Simulation summary

At the r²SCAN level, La6NiSn2 (Fm-3m, no. 225) shows a La 5d PDOS at EF (states/eV/La atom) of 0.94, a La 4f PDOS at EF (states/eV/La atom) of 0.13, a Ni 3d PDOS at EF (states/eV/Ni atom) of 0.51, a Sn 5s PDOS at EF (states/eV/Sn atom) of 0.009 and a Sn 5p PDOS at EF (states/eV/Sn atom) of 0.16.
At the r²SCAN level, LaY2P3 (P-3m1, no. 164) shows an absorptive part of the interband relative permittivity at 3 eV of 8.6 and an absorptive part of the interband relative permittivity at 5 eV of 8.9.